| compound | symmetry | case | functional | mean B–Si distance over 3 neighbors of the defect B atom in a 64-site cell with one k-point [Å] | total magnetic moment (spin contribution) [μB] |
|---|---|---|---|---|---|
| zinc-blende SiGe | F-43m | B on Ge's site next to Sb on Si's site, an ordered alloy, charge 0, C3v symmetry | r²SCAN | 2.082 | 0 |